orthorhombic yttrium zinc silicide (Y3Zn3Si) (Imm2)
functional: r²SCAN
avg. Bader vol. (Y): 18.0 Å³
avg. Bader vol. (Zn): 25.1 Å³
avg. Bader vol. (Si): 24.6 Å³

orthorhombic calcium gadolinium copper sulfide (CaGdCuS3) (Cmcm)
functional: r²SCAN
Vzz at the Ca nucleus: -1.69 ×10²¹ V/m²
(Vxx − Vyy)/Vzz at the Ca site: 0.68
modulus of the calcium nuclear quadrupole coupling e²Qq/h: 1.67 MHz
highest zero-field quadrupole resonance frequency of the Ca nuclei: 0.340 MHz
Vzz at the Gd nucleus: 5.22 ×10²¹ V/m²
(Vxx − Vyy)/Vzz at the Gd site: 0.23

monoclinic potassium calcium actinium telluride (KCa2AcTe4) (P2/m)
functional: r²SCAN+rVV10
shortest Ca–Te bond length: 3.17 Å
shortest Ac–Te bond length: 3.31 Å
shortest K–Te bond length: 3.35 Å

AgCuF5 (Cmcm)
functional: r²SCAN+rVV10
average volume per atom: 14.5 Å³ per atom

orthorhombic C14H8N2O8 (Aea2)
functional: r²SCAN+rVV10
shortest H–O bond length: 1.00 Å
shortest C–H bond length: 1.08 Å
shortest C–O bond length: 1.22 Å
shortest C–N bond length: 1.33 Å
C–C nearest-neighbor distance: 1.38 Å

monoclinic FeCrO4F (C2/c)
functional: r²SCAN+U
shortest Cr–O bond length: 1.64 Å
shortest Fe–F bond length: 1.95 Å

tetragonal YIr2Sn2 intermetallic (P4/nmm), recoil-free γ-ray resonance absorption by iridium-193
functional: r²SCAN
average isomer shift relative to Ir metal: -0.28 mm/s

rhombohedral Sc4Co2RuSn intermetallic (R-3m)
functional: r²SCAN
n(Sc 3d) per atom summed over filled states: 1.9
occupied Sc 3d band center relative to the Fermi level: -1.81 eV
n(Co 3d) per atom summed over filled states: 7.8
occupied Co 3d band center relative to the Fermi level: -1.95 eV
n(Ru 4d) per atom summed over filled states: 7.6
occupied Ru 4d band center relative to the Fermi level: -1.98 eV